{"formula": "tetragonal Fe6IrSi", "sg": "P4/mmm, tetragonal", "xc": "r²SCAN", "DOS at the Fermi level [per eV per atom]": 0.77}
{"formula": "tetragonal Mg2Pt4AlSi3", "sg": "P-4m2, tetragonal", "xc": "r²SCAN", "DOS at the Fermi level [per eV per atom]": 0.44}